DFT results

| Crystal | Symmetry | System | Method | Remark | Result |
|---|---|---|---|---|---|
| C | Fd-3m | As on C's site next to P on C's site | HSE06 | As_C–P_C(-1) is lower with its parts further apart | pair binding energy for n-type limit, EF = Ec (isolated defects minus complex) 0.37 eV |
| alpha-quartz SiO2 | P3221 | F on O's site next to N on O's site | HSE06 | - | pair binding energy for F_O′ + N_O′ ⇌ (F_O–N_O)′′ (isolated defects minus complex) -0.65 eV |
| Si | - | C_i–C_i complex | HSE06 | - | pair binding energy for p-type limit, EF = Ev (isolated defects minus complex) 2.62 eV; pair binding energy for EF = Ev + Eg/2 (isolated defects minus complex) 3.27 eV; pair binding energy for n-type limit, EF = Ec (isolated defects minus complex) 3.01 eV; pair binding energy for neutral pair from neutral constituents (isolated defects minus complex) 3.27 eV |
| 2H-WS2 | - | Re_W–N_S complex | HSE06 | the donor level of Re_W is probably too deep | pair binding energy for p-type limit, EF = Ev (isolated defects minus complex) 0.29 eV; pair binding energy for n-type limit, EF = Ec (isolated defects minus complex) -0.07 eV |
| rhombohedral perovskite LaAlO3 | - | Si_Al–Mg_Al complex | HSE06 | a level of Mg_Al–Si_Al may be missing | pair binding energy for p-type limit, EF = Ev (isolated defects minus complex) -0.03 eV; pair binding energy for EF = Ev + Eg/2 (isolated defects minus complex) 0.29 eV; pair binding energy for n-type limit, EF = Ec (isolated defects minus complex) 0.29 eV |
| wurtzite BeO | P6_3mc | Li_Be–Li_Be complex | r2SCAN | - | pair binding energy for Li_Be^{×} + Li_Be^{×} ⇌ (Li_Be–Li_Be)^{×} (isolated defects minus complex) 0.29 eV |
| monoclinic ZrO2 | P2_1/c | O_i–H_i complex | r2SCAN | - | pair binding energy for H_i^{•} + O_i^{••} ⇌ (H_i–O_i)^{•••} (isolated defects minus complex) -0.21 eV |
| theta-Al2O3 | - | V_O–Si_Al complex | HSE06 | some electrons of Si_Al–v_O(-4) may be the host's own; Si_Al–v_O(-4) may not be converged | pair binding energy for n-type limit, EF = Ec (isolated defects minus complex) 1.47 eV |
| monoclinic Ga2O3 | - | V_O–Sn_Ga complex | HSE06 | - | pair binding energy for EF = Ev + Eg/2 (isolated defects minus complex) -0.85 eV |
| cubic BAs | F-43m | Be on B's site next to C on As's site | HSE06 | - | pair binding energy for Be_B′ + C_As′ + h⁺ ⇌ (Be_B–C_As)′ (isolated defects minus complex) 0.33 eV; pair binding energy for Be_B′ + C_As′ ⇌ (Be_B–C_As)′′ (isolated defects minus complex) -0.13 eV |
| 2H-MoS2 | P63/mmc | P on S's site next to interstitial H | HSE06 | - | pair binding energy for p-type limit, EF = Ev (isolated defects minus complex) 1.74 eV; pair binding energy for EF = Ev + Eg/2 (isolated defects minus complex) 1.74 eV; pair binding energy for n-type limit, EF = Ec (isolated defects minus complex) 1.13 eV |
| h-BN | P6_3/mmc | V_N–C_N complex | PBE0 | - | pair binding energy for C_N′ + V_N′ ⇌ (C_N–V_N)′′ (isolated defects minus complex) -0.52 eV |
| Ge | - | In_Ge–Al_Ge complex | HSE06 | - | pair binding energy for p-type limit, EF = Ev (isolated defects minus complex) -0.19 eV; pair binding energy for EF = Ev + Eg/2 (isolated defects minus complex) -0.68 eV; pair binding energy for n-type limit, EF = Ec (isolated defects minus complex) -0.71 eV; pair binding energy for neutral pair from neutral constituents (isolated defects minus complex) -0.19 eV |
| ZrSiO4 | I4_1/amd | F_O–F_O complex | PBE0 | the host may rearrange around F_O–F_O(-1); the host may rearrange around F_O(-1) | pair binding energy for F_O′ + F_O^{×} ⇌ (F_O–F_O)′ (isolated defects minus complex) 0.71 eV |